Simulation summary

r²SCAN predicts that the (100) surface of Pd5Ag4 (I4/mmm) has a surface energy of 1.47 J/m2. r²SCAN predicts that a (001) slab of Ta3AlC (#63) has a surface energy of 2.56 J/m2. r²SCAN gives a (121) slab of CaAg2 (#74) a surface energy of 0.73 J/m2. r2SCAN+rVV10 predicts that a (001) slab of MgCdZn2Te4 (#121) has a surface energy of 0.48 J/m2.